At the DD-PBE0 on HSE06 geometries level, $\mathrm{O_{i}}$ in aluminium nitride (charge -1, spin 1/2, about Cs symmetry, nucleus: N with 4 Al at 1.77 to 2.05 Å and 1 O at 2.03 Å, with the most spin) (remark: this charge is never the stable one) shows an isotropic ¹⁴N hyperfine coupling a of 21.6 MHz, an axial ¹⁴N hyperfine coupling b (A∥ = a + 2b) of 32.2 MHz, a quadrupole coupling eQVzz/h of ¹⁴N of 3.85 MHz and a net spin on the atom (in its Voronoi cell) of 0.588 electrons.
At the PBEsol + spin-orbit coupling + Landauer transport level, the Σ5 (430)/(100)[001] asymmetric tilt grain boundary in bcc W (remark: the same calculation in r2SCAN missed its lab check) shows a specific resistance of 1.55 fΩ m², a mean electron reflection probability (incident from the (430) grain) of 53.6 %, a mean electron reflection probability (incident from the (100) grain) of 56.4 % and a Landauer conductance per area of 0.3554 ×10¹⁵ S/m².
At the DD-PBE0 level, an interstitial H2O (molecular or as 2 OH) in a-In-Ga-Zn-O with In:Ga:Zn = 2:3:1 (at a site beside a void where it rests at charge 0 as two hydroxyls, with O bonded to Zn at 2.03 Å, In at 2.17 Å, In at 2.49 Å, and O bonded to Zn at 2.00 Å, In at 2.18 Å, In at 2.29 Å, Fermi level at the conduction band minimum, against water vapour) (remark: a learned potential made the glass; not checked against measurements, and a related check on crystals missed; without dispersion; one site in one model) shows a formation energy (charge 0) of -1.16 eV.
According to LAK + Boltzmann transport with a constant mean free path, tetragonal Mg$_2$Rh$_5$GeB$_2$ in P4/mbm (r2SCAN-relaxed structure) (remark: the same calculation in r2SCAN missed its lab check) has an apparent carrier density from the size of the mean Hall coefficient at 295 K of 0.586 ×10²² cm⁻³ and a Hall mobility at 295 K per nm of mean free path of 3.64 cm²/(V s).
According to r2SCAN with HSE06 band edges, $\mathrm{Bi_{Zn}}$ in rhombohedral IGZO in R3m (remark: spin-orbit coupling matters here, and is left out; the host's gap may be too narrow) has a transition level above valence band (+2/+1) of 1.10 eV and a transition level below conduction band (+2/+1) of 1.93 eV.
According to ωB97M-V//r2SCAN+rVV10, the reaction Al(Me2amd)* + 2 F* → Al vacancy + AlF2(Me2amd)(g) (Me2amd = N,N'-dimethylacetamidinate) at a top Al atom (originally bonded to 3 F and 3 O) on fluorinated α-Al$_2$O$_3$(0001), θ(F) = 10.2 nm⁻² (with surface reconstruction, 1.37 nm² surface cell) (remark: not checked against measurements; the starting site has a lower form; the surface has many rebuilt forms, and lower ones may exist) has a desorption energy of the etch product of 5.49 eV.
According to PBE0-D3(BJ)//ωB97X-D3(BJ), the gas-phase DEA channel InH(OH)$_2$ + e⁻ → InH(OH) + OH⁻ (remark: not checked against measurements) has a thermochemical threshold energy at 0 K of 2.01 eV.
According to r2SCAN+rVV10, a gain peak (mostly the Si-H stretch of SiH3 bonded to Si) in the infrared difference spectrum (after less before, reacting groups only, field normal to the surface, 20 cm-1 line width) of the step Si2H6(g) → Si2H5* + H* (at the two atoms of one dimer (bare Si and bare C)) on clean Si(001)-2×1 (2.4 nm² cell) (remark: not checked against measurements; this method's intensities are noisy on Si and Ge, and weak ones by twofold or more; the product may have lower forms) has an infrared intensity gained (per cell, as that of one line of the same height) of 18 km/mol.
According to harmonic transition-state theory on RPBE//rev-vdW-DF2, the reaction Cu(CH3N(CH3)CH2C(CH3)O)* → Cu* + CH3N(CH3)CH2C(CH3)O* on Cu(111) (remark: DFT didn't follow the whole path) has a log10 of the forward rate constant in s⁻¹ (200 °C) of 2.1, a log10 of the forward rate constant in s⁻¹ (300 °C) of 4.1, a log10 of the forward rate constant in s⁻¹ (400 °C) of 5.4 and a log10 of the backward rate constant in s⁻¹ (300 °C, per site at unit coverages) of 12.3.
At the rev-vdW-DF2//r2SCAN+rVV10 level, MeOH adsorbed on α-cristobalite SiO2(101) with 4.9 Si-CH3 per nm² (intact molecule, surface coverage 0.61 nm^-2) (remark: not checked against measurements) shows an adsorption energy (negative if bound) of -0.34 eV.
At the r2SCAN+rVV10 level, the reaction Si-O + NH3 → Si-NH2 + H-O of one molecule with one Si-O bond in SiO$_2$ glass with six Si atoms per OH group (represented by Si$_{36}$O$_{75}$H$_6$) (pre-reaction complex at one 1.63 Å bond chosen for a low-energy transition state, attacked Si bonded to 4 O, leaving O bonded to 2 Si, Si–O–Si angle 138°) (remark: the glass is a bond-switching model) shows a distance from the attacked Si to the leaving O of 1.73 Å, a distance from the attacked Si to the molecule's N of 1.94 Å, a distance from the molecule's N to the transferred H of 1.02 Å and a distance from the leaving O to the transferred H of 2.36 Å.
According to r2SCAN-D4//ωB97X-D3(BJ), PCl$_3$⁺ formation from gas-phase POCl$_3$ (e⁻ + POCl$_3$ → PCl$_3$⁺ + O + 2e⁻) (remark: not checked against measurements) has a thermochemical threshold energy at 0 K of 14.86 eV.